{"formula": "RuFeCl6", "sg": "#146", "case": "sheet, 2-layer", "xc": "rev-vdW-DF2", "remark": "doubtful", "mean distance to the nearest neighbour [Å]": 2.353, "height between the outermost atoms [Å]": 8.398, "mean spacing of the layers [Å]": 5.687}
{"formula": "CuZnAsBr", "sg": "#160", "xc": "PBE+D3(BJ)", "energy of formation [eV per atom]": -0.16}
{"formula": "MnZn", "sg": "#221", "xc": "SevenNet-0 (machine-learned potential)", "energy of formation [eV per atom]": 0.06}
{"formula": "MgO", "case": "(001) film, about 8 Å thick, with Zn for the outermost Mg", "xc": "HSE06@PBE", "computed smallest direct gap [eV]": 4.271}
{"formula": "SnSiO4", "sg": "#113", "xc": "HSE06@PBE", "computed band gap [eV]": 3.59}
{"formula": "MgZn2SeTe2 (100)", "sg": "#44", "case": "4.3-Å-thick slab", "xc": "PET-OMAD-S (machine-learned potential)", "surface energy [J/m²]": 0.28}
{"formula": "MgS2 (11-20)", "sg": "#166", "case": "21.9-Å-thick slab", "xc": "HSE06 hybrid DFT", "ionization potential [eV]": 5.77}
{"formula": "ZnCd3TeSe3", "sg": "#160", "xc": "WC", "remark": "doubtful: it includes the strain energy of another functional's geometry", "energy of mixing from ZnCd3Te4 and ZnCd3Se4 in the P-43m structure [meV/atom]": 11.58}
{"formula": "rutile-type ZrO2", "sg": "P42/mnm", "case": "(100) surface, 9.8 Å film", "lab value": "ZrO2 (phase not stated): electron affinity = 2.4 eV", "xc": "r2SCAN meta-GGA", "electron affinity [eV]": 3.52}
{"formula": "SnPtSSe3", "sg": "P3m1", "case": "P substituting for S, 1 in 4", "xc": "vdW-DF-C09", "density of states within about 0.4 eV of the Fermi level [states/eV per atom]": 0.164}
{"formula": "ThCoSn", "sg": "#189", "xc": "GGA-PBEsol", "density of states within about 0.4 eV of the Fermi level [states/eV per atom]": 0.532}
{"formula": "Zr2SSe3", "sg": "#8", "case": "sheet, 2-layer", "xc": "DFT-LDA", "ionization potential [eV]": 5.91}
{"formula": "TiNbCN", "sg": "#160", "case": "neutral N vacancy, 28-atom supercell", "xc": "r2SCAN meta-GGA", "density of states within about 0.4 eV of the Fermi level [states/eV per atom]": 0.361}
{"formula": "Si3CGe2", "sg": "#44", "xc": "GGA-PBEsol", "lattice constant a [Å]": 3.599, "lattice constant b [Å]": 10.94, "lattice constant c [Å]": 5.165, "density [g/cm³]": 3.943, "mean distance to the nearest neighbour [Å]": 2.078, "shortest distance between two atoms [Å]": 1.904}
{"formula": "NaZnP", "sg": "P4/nmm", "case": "neutral P vacancy, 24-atom cell", "xc": "HSEsol", "computed widest gap near the Fermi level [eV]": 0.696, "computed gap between filled and empty levels [eV]": 0.000}
{"formula": "TaWTe4", "sg": "#187", "case": "neutral W self-interstitial, 24-atom supercell", "xc": "GGA-PBEsol", "density of states within about 0.4 eV of the Fermi level [states/eV per atom]": 0.527}
{"formula": "B2 CoFe (110)", "case": "4.0-Å-thick slab", "xc": "GGA-PBE", "spin polarisation near the Fermi level [%]": -60.14, "largest spin moment on one atom [μB]": 2.842}
{"formula": "BeGeAs2", "sg": "#160", "xc": "PBE+D3", "density of states within about 0.4 eV of the Fermi level [states/eV per atom]": 0.065}
{"formula": "C2Si3", "sg": "#8", "xc": "GGA-PBE", "density of states within about 0.4 eV of the Fermi level [states/eV per atom]": 0.207}
{"formula": "Lu2O3", "case": "(0001) film, about 12 Å thick", "xc": "GGA-PBE", "remark": "doubtful", "computed band gap [eV]": 3.86}
{"formula": "Zr3Si2 (100)", "sg": "#127", "case": "7.1-Å-thick slab", "xc": "GGA-PBE", "density of states within about 0.2 eV of the Fermi level [states/eV per atom]": 1.118}
{"formula": "SnSi5Ge5C", "sg": "#8", "xc": "GGA-PBE", "energy of formation [eV per atom]": 0.16}
{"formula": "Sn2CGe", "sg": "#160", "case": "Nb at the Sn position (3-fold site), substituted fraction x = 1/14", "xc": "GGA-PBEsol", "density of states within about 0.4 eV of the Fermi level [states/eV per atom]": 0.337}
{"formula": "In2Mn2O7", "sg": "Fd-3m", "case": "neutral Mn interstitial, 44-atom cell, from the pure elements", "xc": "GGA-PBE", "defect formation energy [eV]": 2.35}